| Compound | Symmetry | System | Theory | Remark | Surface energy per unit area [J m-2] |
|---|---|---|---|---|---|
| niobium tetraiodide (NbI4) | Cmc2_1, orthorhombic | (021)-oriented surface | r2SCAN+rVV10 | - | 0.15 |
| Sn2P2Se6 | P21/c | (012) surface | r2SCAN+rVV10 | - | 0.28 |
| Zn3Mo2O9 | P2_1/m, monoclinic | (10-2)-oriented surface | DFT-r2SCAN | - | 0.46 |
| SbB3O6 | C2, monoclinic | (20-1)-oriented surface | r2SCAN+rVV10 | may be polar | 1.05 |